Simulation summary

α-copper indium selenide, point defect Bi_In, 1 in 8
functional: r2SCAN
cell length a: 5.838 Å
lattice parameter c: 11.72 Å
mean distance between the dopant and its 4 nearest neighbours: 2.819 Å
change in average atomic volume: 1.643 %

Al6 Cu2 Mo3 Nb1 in P3m1
functional: PBEsol
formation enthalpy: -0.25 eV per atom

PdNi2Ge2Si in P4mm
functional: r2SCAN+rVV10
DOS near E_F (about ±0.4 eV): 0.422 states/eV per atom

In1 N2 Zr3 in P6₃/mmc, neutral point defect Zr_In, 36-atom cell
functional: r2SCAN+D3(BJ)-ATM
DOS near E_F (about ±0.4 eV): 0.438 states/eV per atom